Calculations on the (001) surface of Bi3GaO6 (P21/c) (12.2 Å film) with SevenNet-l3i5 (machine-learned potential) (remark: doubtful: the cells may differ in a second way, such as a distortion that only some of them made, so their differences needn't come from the stated change) yield a γ_surf of 0.56 J/m². Calculations on a Co3Ga2Ge2(100) slab (Immm) (7.8 Å thick film) with GGA-PBEsol yield a γ_surf of 1.38 J/m². Calculations on a neutral barium monovacancy (next to 12 Ba and 2 Ca) in Ba3Ca (P4/mmm) (Ca-rich limit, 32-atom supercell) with PET-OMAD-S (machine-learned potential) yield an E_form of 0.71 eV. With HSE06 hybrid DFT, we obtain for a substitutional iridium atom in Au (1 out of 27) (remark: doubtful) an energy of substitution of 1.34 eV. With r2SCAN meta-GGA, we obtain for a substitutional cobalt impurity at the titanium site in rutile TiO2 (1 out of 16) (remark: doubtful) an energy of substitution of 8.10 eV. Calculations on FrGaSSe (P-1) with GGA-PBEsol yield an enthalpy of formation of -0.99 eV atom⁻¹. Calculations on an In5Bi(10-10) slab (R32) (9.9 Å thick film) with r2SCAN meta-GGA (remark: doubtful: the cells may differ in a second way, such as a distortion that only some of them made, so their differences needn't come from the stated change) yield a workfunction of 3.94 eV. With GGA-PBEsol, we obtain for a substitutional ruthenium impurity at the iron site in FeCoAs (P-62m) (1 out of 9) a density of states within about 0.4 eV of the Fermi energy of 0.825 states/eV per atom, a DOS spin polarization near EF of -53.71 %, a total spin magnetic moment of the cell of 19.14 Bohr magnetons and a largest atomic spin magnetic moment of 2.152 Bohr magnetons.